Simulation summary

formula & space group & case & method & ground-state q$_{Bader}$(Sr) [e] \\
\hline
monoclinic ZrO2 & P21/c & C on O's site next to Sr on Zr's site, charge -2, on the O site with 4 Zr at 2.15 to 2.27 Å, atom: Sr with 6 O at 2.30 to 2.50 Å and 1 C at 2.54 Å, part of the defect & r²SCAN & 1.57 \\